Calculated properties

- the gas-phase dissociation acac → CH3C(O)CHCO + CH3, parent molecule: the neutral radical of the acetylacetonato ligand: ωB97M-V//ωB97X-D3(BJ) (remark: not checked against measurements) bond dissociation energy at 0 K 1.22 eV